Computed values

Formula  System  Theory  Remark  N 1s BE shift (ref. N bonded to 2 C and Ti in TDMAT gas) [eV]
hydroxyl-covered monoclinic ZrO2(-111) with a bridging OH density of 4.5 × 10¹⁴ cm⁻²  N atom (bonded to 2 C and Ti, and to Zr of the surface; N-C 1.47 Å, N-Ti 2.05 Å, N-surface Zr 2.38 Å) of intact adsorbed Ti(NMe2)4, at a coverage of 0.75/nm²  PBEsol ΔSCF on r2SCAN+rVV10 geometries  not checked against measurements; a bond of the surface opens  -0.30